At the RPBE//rev-vdW-DF2 level, NH2NH adsorbed on the (211) face of iridium already covered with 1.6 cyclopentadienyl ligands per square nanometer (lateral cell area: 1.82 nm²) (remark: the same calculation in rev-vdW-DF2 missed its lab check on clean surfaces) shows a formation energy with NH3(g) and H2(g) as reference states of 1.19 eV.
According to rev-vdW-DF2, SiHCl2 on CH3-precovered (4.8 nm⁻²) Si-terminated tetragonal WSi2(112) (lateral cell area: 1.24 nm²) (remark: this method missed its lab check on clean surfaces; the surface itself rearranges; the layer rearranges into a higher form than its reference, and a lower one may exist) has a ΔE_form with HCl, SiH4 and H2 gases as the energy reference of -1.80 eV.
According to HISS, Mo on Al's site near the interface of amorphous Al2O3 on monolayer MoS2 (2.3 Å into the amorphous Al2O3 from interface 1, at a site bonded to 4 O, Fermi level at the VBM of monolayer MoS2, against bcc Mo and fcc Al) (remark: one site in one model; includes a wider rearrangement of the stack; not converged with the cell's size; a hybrid's energy for a metal is a doubtful reference; not checked against measurements) has an E^f (q = +3) of 1.44 eV and an E^f (q = +2) of 1.79 eV.
According to DFT-HSE06, an O vacancy near the interface of SiO2 on the polar faces of 4H-SiC (model 3) (2.7 Å into the amorphous SiO2 from interface 1, the Si face, (0001), of 4H-SiC against SiO2, at a site bonded to 2 Si, Fermi level at the VBM of 4H-SiC, against O2 molecules) (remark: one site in one model; not checked against measurements) has an E^f (q = +2) of 3.88 eV, an E^f (q = +1) of 5.14 eV and an E^f (q = 0) of 5.21 eV.
According to DFT-HSE06, an O vacancy near the interface of HfO2 on GaAs(110) (4.2 Å into the amorphous HfO2 from interface 1, the upper (110) face of GaAs against HfO2, at a site bonded to 4 Hf, Fermi level at the VBM of GaAs, against O2 molecules) (remark: one site in one model; the defect moves or rebonds away from this site; a lower structure may be missing; not checked against measurements) has an E^f (q = +2) of 3.42 eV.
According to r²SCAN+rVV10//rev-vdW-DF2, OH adsorbed on Si-terminated PtSi(011) (axes b < a < c) carrying 7.6 preadsorbed O per nm² (lateral cell area: 1.58 nm²) (remark: the same calculation in rev-vdW-DF2 missed its lab check on clean surfaces; the surface itself rearranges; the layer rearranges into a lower form than its reference; may include a further rebuilding of the surface) has a formation energy with H2O(g) and H2(g) as reference states of -1.16 eV and a coverage-induced change in adsorption energy from the clean surface (positive if weaker) of 0.53 eV.
According to r²SCAN+rVV10//rev-vdW-DF2, SiH2I_ad on the NiSi(111) facet terminated by both Ni and Si and already bearing PF3 at a surface density of 2.6 nm⁻² (lateral cell area: 1.16 nm²) (remark: the same calculation in rev-vdW-DF2 missed its lab check on clean surfaces) has a ΔE_form with SiH4, HI and H2 gases as the energy reference of -1.87 eV and a coverage-induced change in adsorption energy from the clean surface (positive if weaker) of 0.08 eV.
At the DFT-HSE06 level, H_i near the HfO2/GaN(0001) interface (1.0 Å into amorphous HfO2 from interface 1 (Ga face, (0001), of GaN against HfO2), bonded to 1 O at charge +1 and to 2 Hf at charge -1, EF at the GaN VBM, vs. H2 molecules) (remark: one site in one model; not converged with the cell's size; not checked against measurements) shows an E^f (q = -1) of 2.99 eV.
At the r²SCAN+rVV10//rev-vdW-DF2 level, Ir(CH2CHCH2) adsorbed on Si-terminated IrSi(011) (axes b < a < c) carrying 2.5 preadsorbed Cl per nm² (lateral cell area: 1.57 nm²) (remark: the same calculation in rev-vdW-DF2 missed its lab check on clean surfaces) shows a formation energy relative to Ir(s), CH4(g) and H2(g) of 2.30 eV and a coverage-induced change in adsorption energy from the clean surface (positive if weaker) of -0.20 eV.
According to DFT-r2SCAN, substitutional Ga on the As site near the interface of Al2O3 on cation-terminated In0.5Ga0.5As(001) (0.7 Å into the In0.5Ga0.5As from interface 2, the lower cation-terminated (001) face of In0.5Ga0.5As against Al2O3, at a site bonded to 2 Ga + 2 In, Fermi level at the VBM of In0.5Ga0.5As, against α-Ga and grey As) (remark: one site in one model; includes a wider rearrangement of the stack; not converged with the cell's size; not checked against measurements) has an E^f (q = 0) of 1.22 eV.
At the optB88-vdW//rev-vdW-DF2 level, atomic H adsorbed on Si-terminated C54-TiSi2(111) precovered with 17.6 H per nm² (lateral cell area: 1.36 nm²) (remark: the same calculation in rev-vdW-DF2 missed its lab check on clean surfaces; the surface itself rearranges; the layer has a lower arrangement that the search missed; the search may have missed a lower arrangement of the layer; may include a further rebuilding of the surface) shows a formation energy w.r.t. H2 gas of -0.21 eV and a coverage-induced change in adsorption energy from the clean surface (positive if weaker) of 0.04 eV.
At the HSE06 (relaxed in HSE06) level, Cl interstitial in amorphous In-Ga-Zn-O (In:Ga:Zn = 1:1:2) (at a site where it rests at charge -1 as a chloride ion, with Cl bonded to Zn at 2.42 Å, Ga at 2.54 Å, Zn at 2.61 Å, Fermi level at the conduction band minimum, against ½Cl2) (remark: a learned potential made the glass; not checked against measurements; one site in one model; includes a lasting rearrangement of the glass) shows a defect formation energy E^f[X^q] for q = -1 of -0.70 eV.
At the RPBE//rev-vdW-DF2 level, NH2 adsorbed on Ru(0001) already carrying 11.8 F adatoms per square nanometre (lateral cell area: 1.02 nm²) (remark: the same calculation in rev-vdW-DF2 missed its lab check on clean surfaces) shows a formation energy with NH3(g) and H2(g) as reference states of 0.42 eV and a coverage-induced change in adsorption energy from the clean surface (positive if weaker) of 0.60 eV.
At the r²SCAN+rVV10//rev-vdW-DF2 level, SiH3 adsorbed on Mo(321) precovered with 3.6 N(CH3)2 per nm² (1.11 nm² cell) (remark: the same calculation in rev-vdW-DF2 missed its lab check on clean surfaces; an adsorbed state may be short-lived) shows a formation energy with SiH4(g) and H2(g) as reference states of -1.94 eV and a coverage-induced change in adsorption energy from the clean surface (positive if weaker) of 0.80 eV.
At the DFT-r2SCAN level, H interstitial (H_i) near the interface, o-HfO2(100) on a-SiO2 (1.5 Å into the amorphous SiO2 from interface 2, bonded to 1 O at charge +1, bonded to 1 Hf + 1 Si at charge -1, Fermi level at the VBM of orthorhombic HfO2, against H2 molecules) (remark: one site in one model; not checked against measurements) shows an E^f (q = +1) of -3.43 eV.
At the DFT-HSE06 level, Hf replacing Ga near the interface of an amorphous HfO2 layer on amorphous InGa3Zn2O8 (0.7 Å into the amorphous InGa3Zn2O8 from interface 2, at a site bonded to 4 O, Fermi level at the VBM of amorphous InGa3Zn2O8, against hcp Hf and α-Ga) (remark: one site in one model; a hybrid's energy for a metal is a doubtful reference; not checked against measurements) shows an E^f (q = +1) of -6.63 eV.
At the r²SCAN+rVV10//rev-vdW-DF2 level, cyclo[C(CHCH)CHCHCHCH] adsorbed on Al/Ru-terminated RuAl(110) (remark: the same calculation in rev-vdW-DF2 missed its lab check; the slab's lower magnetic state isn't used) shows a formation energy with CH4(g) and H2(g) as reference states of 6.84 eV.
At the RPBE//rev-vdW-DF2 level, Al(C2H5)(MeCp) adsorbed on Al-terminated D023-ZrAl3(110) (remark: the same calculation in rev-vdW-DF2 missed its lab check; some starts fell apart, so it may be short-lived) shows a formation energy relative to Al(s), CH4(g) and H2(g) of 8.57 eV.
At the DFT-HSE06 level, H interstitial (H_i) near the interface, o-HfO2(100) on a-Al2O3 (0.2 Å into the amorphous Al2O3 from interface 1, bonded to 1 O at charge +1, bonded to 2 Al at charge -1, Fermi level at the VBM of orthorhombic HfO2, against H2 molecules) (remark: one site in one model; the H stays a proton, with its electrons on the stack's own atoms; not checked against measurements) shows an E^f (q = 0) of 2.31 eV.
According to DFT-HSE06, a Si vacancy near the HfO2/Si(001) interface (d = 1.7 Å into Si, interface 1, upper Si (001)/HfO2, 4 Si neighbours bonded to the site, EF = VBM(Si), referenced to Si) (remark: one site in one model; the defect moves or rebonds away from this site; includes a wider rearrangement of the stack; not converged with the cell's size; not checked against measurements) has an E^f (q = 0) of 2.44 eV.
According to DFT-r2SCAN, interstitial oxygen near the interface between HfSiO4 and Si(001) (0.8 Å into the amorphous HfSiO4 from interface 2, the lower (001) face of Si against HfSiO4, bonded to 2 Hf at charge 0, bonded to 1 Hf + 1 Si at charge -2, Fermi level at the VBM of Si, against O2 molecules) (remark: one site in one model; the defect moves or rebonds away from this site; its depth differs with its charge; not checked against measurements) has an E^f (q = -2) of -2.21 eV.
At the DFT-HSE06 level, an O vacancy near the interface of amorphous Al2O3 on ZnO(11-20) (1.3 Å into the amorphous Al2O3 from interface 2, at a site bonded to 2 Al + 1 Zn, Fermi level at the VBM of ZnO, against O2 molecules) (remark: one site in one model; a lower structure may be missing; not checked against measurements) shows an E^f (q = +2) of -1.73 eV.
At the HISS level, V_N defect in the interface region of SiO2 on GaN(1-100) (1.7 Å into the GaN from interface 1, at a site bonded to 4 Ga, Fermi level at the VBM of GaN, against N2 molecules) (remark: one site in one model; the defect moves or rebonds away from this site; its rebonding leaves an atom further out short of a bond; not checked against measurements) shows an E^f (q = +2) of -0.99 eV.
At the rev-vdW-DF2 level, W(CO)4 adsorbed on the W(110) surface (remark: this method missed its lab check; a ligand is bound by another atom than usual) shows a formation energy relative to W(s), CH4(g), H2O(g) and H2(g) of 3.44 eV.